We ran r²SCAN+rVV10 on initially bare amorphous HfO2, after adsorbing 5.0 HBr per nm² (1.20 nm² cell) (remark: a rebuilt layer, which a real surface needn't reach; from a provisional projection; one patch of a glass that a learned potential made) and found that its mean ICOHP for H-O pairs where the added H binds to 1 O is -9.01 eV and its ⟨ICOBI⟩(H–O), added H, CN_O = 1 is 0.74.

When the gas-phase dissociative electron attachment e⁻ + ZrEtCl3 → ZrEtCl2⁻ (rearranged) + Cl is calculated with PBE0-D3(BJ)//ωB97X-D3(BJ) (remark: not checked against measurements; a ground state's spin is unsure), the thermodynamic threshold energy at 0 K is 4.14 eV.

When adsorbed GeCl4 on clean NiAl(110) (associative (non-dissociative) adsorption at 1.08 nm⁻²) is calculated with rev-vdW-DF2 (remark: the same calculation in r2SCAN+rVV10 missed its lab check; at best metastable, as a reacted form is lower in r2SCAN+rVV10), the ΔE_ads (negative means binding) is -0.38 eV.

When a Cl atom (bonded to Ta; Cl-Ta 2.32 Å) of intact adsorbed TaCl5 on bare a-InGaZnO4 surface (adsorbed at an areal density of 0.86/nm²) is calculated with r²SCAN ΔSCF on r²SCAN+rVV10 geometries (remark: not checked against measurements; one small patch, and a learned potential made the glass; partly dissociated, with a bond stretched by over 18%; a bond of the surface opens), the Cl 2p3/2 core-level shift relative to Cl bonded to Ta in gas-phase TaCl5 (heavy-atom neighbor at 2.27 Å) is -1.74 eV, the initial-state part of the Cl 2p3/2 shift (relative to Cl bonded to Ta in gaseous TaCl5, 2.27 Å from its heavy neighbour) is -0.82 eV and the final-state (screening) part of the Cl 2p3/2 shift (relative to Cl bonded to Ta in gaseous TaCl5, 2.27 Å from its heavy neighbour) is -0.92 eV.

We ran r²SCAN on an O atom (bonded to 4 In; 3.25 Å from the defect) at an O vacancy holding one H (charge -1; as H on metal; the missing O was bonded to 2 In, 1 Ga and 1 Zn; nearest metals Ga at 2.1 Å, In at 2.1 Å, Zn at 2.4 Å, In at 2.5 Å and In at 3.6 Å) in amorphous InGaZnO_x (In/Ga/Zn molar ratio 3/2/1) (remark: not checked against measurements; a learned potential made the glass; metals trap two of the electrons, and in HSE06 such forms are almost never as stable as charge +1; includes a lasting rearrangement of the glass; without the cell's charged background, about 0.2 eV higher per unit of positive charge; with the core hole its sign may differ) and found that its O 1s binding energy shift in the initial-state approximation, relative to the O mean in the pristine film is -0.59 eV and its initial-state O 1s core-level shift (CLS) from the same atom's binding energy in the pristine structure is -0.13 eV.

When HfCl4 adsorbed on a full inhibitor layer of pentanenitrile (bound by BuCN → C5H8N* + ½ H2; 2.7 per nm²), less one molecule per cell, on bare W(110) surface (1.48 nm² supercell) is calculated with optB88-vdW//r²SCAN+rVV10 (remark: not checked against measurements), the molecular E_ads, negative for exothermic adsorption is -2.17 eV.

We ran GGA-PBEsol on the Σ83(119) STGB with tilt axis [1-10] in fcc Al (remark: the same calculation in r2SCAN missed its lab check) and found that its grain boundary energy per unit area is 0.482 J/m2.

When amorphous PtAl (a-PtAl) (quenched from the liquid, stationary atoms) is calculated with LDA + Kubo-Greenwood on PBEsol geometries (remark: the same calculation in r2SCAN missed its lab check on glasses; a learned potential made the glass), the residual resistivity is 130 μΩ-cm.

We ran LAK on r²SCAN geometries on an In atom (bonded to 5 O; 2.59 Å from the defect) at interstitial H (charge -1; as a hydroxyl; nearest metals Zn at 2.4 Å, Zn at 2.5 Å, In at 2.5 Å, In at 2.6 Å and In at 2.7 Å) in a-InZnO (In:Zn = 1:1) (remark: such values missed their lab check, which had only other elements; a learned potential made the glass; it may ionize in a larger cell; metals trap two of the electrons, and in HSE06 such forms are almost never as stable as charge +1; includes a lasting rearrangement of the glass) and found that its ¹¹⁵In NQCC (C_Q) is -131 MHz.

We ran LDA on AlN:Gd (8.33 cat%), layered hexagonal structure with the layers fixed flat (wz (0001) in-plane lattice, ε∥ = -3%, 1 SQS, Al44Gd4N48) (remark: not checked against measurements) and found that its energy above the wurtzite film is 639.6 meV per formula unit.

We ran LDA on the anatase polymorph of TiO2 doped substitutionally with 1 In (for Ti) and interstitially with 1 Li per 8 formula units (minimum-energy arrangement among those tried, cell and ions relaxed to zero stress, Cm, a ≤ b along the undistorted anatase axes, single-domain state, fixed cell, 0 K) (remark: the same calculation in r2SCAN+rVV10 missed its lab check; functionals disagree over twofold along one direction) and found that its mean static relative permittivity is 60.5, its a-axis static dielectric constant is 64.5, its static permittivity in the b direction is 91.5 and its zero-frequency relative permittivity for E ∥ c is 25.6.

We ran HSE06+rVV10 on r²SCAN+rVV10 geometries on free-standing monolayer h-BN with a Stone-Wales defect and one adsorbed K atom (adsorbed from above, 72-atom sheet supercell) (remark: the atom heals the defect) and found that its HOMO energy relative to the vacuum level on the atom's side is -2.64 eV and its LUMO energy relative to the vacuum level on the atom's side is -1.82 eV.